{"formula": "zirconium atom replacing nickel at the Σ3 [1-10](112) symmetric tilt grain boundary in NiAl of CsCl type", "case": "solute at the most compressed Ni site of the GB, 1 atom per 0.80 nm²", "xc": "DFT (r2SCAN)", "remark": "not checked against measurements", "energy change on moving the solute from a substitutional site in bulk NiAl to the segregation site [eV]": 0.18}